At the r2SCAN level, Cr on Mg's site in MgZnO2 (space group Pmc21) (an ordered alloy) shows a Cr–O nearest-neighbour bond length for charge +1 of 1.91 Å, an off-center displacement of Cr (charge state +1) of 0.09 Å, a Cr–O nearest-neighbour bond length for charge 0 of 1.97 Å and an off-center displacement of Cr (charge state 0) of 0.01 Å. At the r2SCAN level, interstitial Cr in rhombohedral YOF (space group R-3m) shows a Cr–O nearest-neighbour bond length for charge +5 of 1.66 Å, a Cr–O nearest-neighbour bond length for charge +4 of 1.90 Å, a Cr–O nearest-neighbour bond length for charge +3 of 2.05 Å, a Cr–O nearest-neighbour bond length for charge +2 of 1.99 Å, a Cr–O nearest-neighbour bond length for charge +1 of 2.20 Å and a Cr–O nearest-neighbour bond length for charge 0 of 2.19 Å.